Computed values

Calculations on Zr substituting for Al in Al2O3 (Pbcn) (1 in 16) with r2SCAN+rVV10 (remark: doubtful: the cell isn't fully relaxed) yield a total magnetization of the cell of 1 μB and a maximum spin magnetic moment on a single atom of 0.476 μB.